Computed values

[r2SCAN] hexagonal Na3Sc3Ga2N6 (P-6), (0001) plane strained biaxially by +0.8%: volume per atom = 13.5 Å^3/atom
[PET-MAD-S 1.6+D3(BJ) (machine-learned potential)] Zr2SnSSe5 (Cm): E_f = -1.20 eV per atom
[DD-PBE0] orthorhombic strontium stannate (SrSnO3) (Imma), +3.6% uniaxial strain parallel to [010]: calculated E_g = 3.73 eV; vs observed: SrSnO3 (Pnma): optical gap = 3.88 eV (298 K, direct allowed, undoped sample, UV-visible absorption)
[PBEsol] tetragonal Cs5AgO2Te (P4/mmm): G_VRH = 7.74 GPa, Hill Young's modulus E_H = 20.58 GPa, elastic stiffness coefficient c11 = 34.42 GPa, elastic stiffness coefficient c12 = 9.00 GPa, elastic stiffness coefficient c13 = 13.63 GPa